Formula; Method; Remark; Log10 of the forward rate constant in s⁻¹ (200 °C); Log10 of the forward rate constant in s⁻¹ (300 °C); Log10 of the forward rate constant in s⁻¹ (400 °C); Log10 of the backward rate constant in s⁻¹ (300 °C, per site at unit coverages)
the reaction CCC* → C2* + C* on Ir(111); harmonic transition-state theory on rev-vdW-DF2; this method missed its lab check on barriers; 2.3; 4.2; 5.5; 0.5